DFT results

According to GGA-PBEsol, ordered MoAs0.25P1.75 (P1) has a volume of 14.7 Å³/atom. According to r²SCAN, Co4ZrP2 (P4_2/mnm) (remark: doubtful) has a volume of 12.0 Å³/atom. At the MACE-MPA-0 (machine-learned potential) level, CuYbSb2 (P4/nmm) shows a volume of 23.6 Å³/atom. At the PET-MAD-S 1.6 (machine-learned potential) level, AlPtBa2 (R3m) shows a volume of 38.2 Å³/atom.